Computed values

crystal  symmetry  functional  result
Ca2CuN2  I4/mmm  r²SCAN  minimum Cu–N interatomic distance 1.79 Å; minimum Ca–N interatomic distance 2.43 Å
Sc2HfCu4Ge4  Immm  r²SCAN  minimum Cu–Ge interatomic distance 2.38 Å; minimum Hf–Ge interatomic distance 2.80 Å; minimum Sc–Ge interatomic distance 2.88 Å
BaPtGa₃  No. 63  r²SCAN  minimum Pt–Ga interatomic distance 2.57 Å; minimum Ba–Ga interatomic distance 3.35 Å
Ba₂Co(OH)₆  No. 14  r²SCAN+U  minimum O–H interatomic distance 0.97 Å; minimum Co–O interatomic distance 2.07 Å; minimum Ba–O interatomic distance 2.68 Å
Mg₆Si₂N  No. 225  r²SCAN  minimum Mg–N interatomic distance 2.09 Å; minimum Mg–Si interatomic distance 2.99 Å
C9H7AgN2  P21  r²SCAN+rVV10  minimum C–H interatomic distance 1.08 Å; minimum C–N interatomic distance 1.35 Å; nearest-neighbour C–C distance 1.37 Å; minimum Ag–N interatomic distance 2.08 Å
Bi₄V₂O₁₁  No. 13  r²SCAN  minimum V–O interatomic distance 1.68 Å; minimum Bi–O interatomic distance 2.19 Å
LiAgMgF4  Imma  r²SCAN  minimum Li–F interatomic distance 1.98 Å; minimum Mg–F interatomic distance 1.98 Å; minimum Ag–F interatomic distance 2.25 Å
Ni₉CuGa₂  No. 123  r²SCAN  minimum Ni–Cu interatomic distance 2.47 Å; nearest-neighbour Ni–Ni distance 2.47 Å; minimum Ni–Ga interatomic distance 2.50 Å
Ba₂Pt₆InSi  No. 12  r²SCAN  minimum Pt–Si interatomic distance 2.39 Å; minimum Pt–In interatomic distance 2.71 Å; minimum Ba–Pt interatomic distance 3.22 Å
Ba₂Mg₃In₄Ga  No. 115  r²SCAN  minimum Mg–In interatomic distance 2.88 Å; minimum In–Ga interatomic distance 2.89 Å; minimum Ba–In interatomic distance 3.67 Å
SrMgPt2Sn  I-4m2  r²SCAN  nearest-neighbour Pt–Pt distance 2.65 Å; minimum Mg–Pt interatomic distance 2.70 Å; minimum Pt–Sn interatomic distance 2.70 Å; minimum Sr–Pt interatomic distance 3.35 Å